Computed values

| compound | symmetry | case | theory | result |
|---|---|---|---|---|
| HoZnBiO | No. 129 | temperature: 300 | a constant relaxation time in r2SCAN with spin-orbit coupling | undoped Seebeck coefficient at room temperature -9 uV/K |
| Bi2Sb2Se3 | No. 166 | temperature: 300 | a constant relaxation time in r2SCAN with spin-orbit coupling | undoped Seebeck coefficient at room temperature -15 uV/K |
| ordered ZrBr0.5Cl0.5 | No. 160 | temperature: 300 | a constant relaxation time in r2SCAN with spin-orbit coupling | undoped Seebeck coefficient at room temperature -37 uV/K |
| LiPbTb3Te3 | Pm-3m | temperature: 300 | a constant relaxation time in r2SCAN with spin-orbit coupling | undoped Seebeck coefficient at room temperature 3 uV/K |
| laitakarite (Bi4Se3) | R-3m | - | a constant relaxation time in r2SCAN with spin-orbit coupling | undoped Seebeck coefficient at room temperature -49 uV/K; S (n-type, 10²⁰ cm⁻³, 300 K, constant τ) -47 uV/K; S (p-type, 10²⁰ cm⁻³, 300 K, constant τ) -41 uV/K |
| TlGaAs2 | No. 26 | temperature: 300 | a constant relaxation time in r2SCAN with spin-orbit coupling | undoped Seebeck coefficient at room temperature -62 uV/K |
| HoCuPH | P4/nmm | - | a constant relaxation time in r2SCAN with spin-orbit coupling | undoped Seebeck coefficient at room temperature -24 uV/K; S (n-type, 10²⁰ cm⁻³, 300 K, constant τ) -73 uV/K; S (p-type, 10²⁰ cm⁻³, 300 K, constant τ) 71 uV/K |
| pyrite-type nickel diphosphide | - | temperature: 300 | a constant relaxation time in r2SCAN with spin-orbit coupling | undoped Seebeck coefficient at room temperature 87 uV/K |